Simulation summary

transition state of the gas-phase silylation Mo(CH2CHCH2)Cp(CO)2 + SiHCl3 → Mo(SiCl3)Cp(CO)2 + CH3CHCH2, singlet path
functional: ωB97X-D3(BJ)
H-C distance (forming bond): 1.66 Å
H-C Mayer bond order (forming bond): 0.23

bare monoclinic ZrO2(001), etch step *ZrF3 + HF(g) → *ZrF3-F + H (on 1 F) (HF splitting its H-F bond; once the site has reacted with 3 HF), 1.07 nm² cell
functional: RPBE//r2SCAN+rVV10
remark: not checked against measurements; other bonds change too; the product isn't quite the equation's; the surface is metastable, as it has a lower form
reaction energy (from the separated reactants to the product): 0.10 eV

NH2-, OH- and NH-terminated amorphous Si2N2O (1.7, 3.4 and 3.4 per nm², respectively), surface N atom (bonded to H and 3 Si; donating an H bond to O; 2.1 Å below the adsorbate-free surface's top heavy atom) beside intact adsorbed AlCl3, coverage 0.85 per nm²
functional: r2SCAN+rVV10
remark: one small patch, and a learned potential made the glass; the surface is metastable, as it has a lower form; a bond of the surface opens
bond length N-H: 1.05 Å
shortest bond length N-Si: 1.82 Å
longest bond length N-Si: 1.88 Å
hydrogen-bond length from H to its acceptor (donated to O): 1.80 Å

alpha-quartz silica, S_O–Al_Si pair, charge 0, spin 1/2, about C1 symmetry
functional: r2SCAN on HSE06 geometries
net spin on all the Al atoms: -0.01 electrons
net spin on all the O atoms: 0.20 electrons
net spin on all the S atoms: 0.81 electrons
net spin on all the Si atoms: 0.00 electrons